Simulation summary

Task: estimate the r2SCAN+rVV10 result for a Ru atom (in C8H10O2Ru; bonded to 6 C, and to 2 W of the surface) of the adsorbed product of the step Ru(dmbd)(CO)3 → Ru(dmbd)(CO)2* + CO* (dmbd = 2,3-dimethylbutadiene) on bare (110)-oriented tungsten surface (coverage 0.88 per nm²) (remark: the product may have lower forms).
Answer: shortest Ru–C bond length 2.08 angstrom, distance from Ru to its farthest bonded C neighbor 2.25 angstrom, smallest r(Ru–W) to a substrate atom 2.51 angstrom, maximum bond length r_max(Ru–W_surf) 2.72 angstrom and perpendicular height above the outermost heavy atom of the adsorbate-free substrate 2.0 angstrom